{"formula": "β-PtO2", "sg": "Pnnm", "case": "interstitial N", "xc": "r²SCAN", "binding energy of a single interstitial N atom [eV]": -3.73, "volume change on inserting one N atom [Å³]": 10.0, "change in total magnetic moment of the cell on adding one N atom [μ_B]": 1}
{"formula": "Cd2ZnSe2S", "sg": "Cmc21", "case": "interstitial N", "xc": "r²SCAN+rVV10", "binding energy of a single interstitial N atom [eV]": -3.15, "volume change on inserting one N atom [Å³]": 10.4, "change in total magnetic moment of the cell on adding one N atom [μ_B]": 1}
{"formula": "VMo2C2", "sg": "R-3m", "case": "interstitial N", "xc": "r²SCAN", "binding energy of a single interstitial N atom [eV]": 0.71, "volume change on inserting one N atom [Å³]": 4.1, "change in total magnetic moment of the cell on adding one N atom [μ_B]": 0.00}
{"formula": "Ca5Al9", "sg": "R-3m", "case": "N_i defect", "xc": "r²SCAN", "binding energy of a single interstitial N atom [eV]": 1.67, "volume change on inserting one N atom [Å³]": -2.8, "change in total magnetic moment of the cell on adding one N atom [μ_B]": 0.00}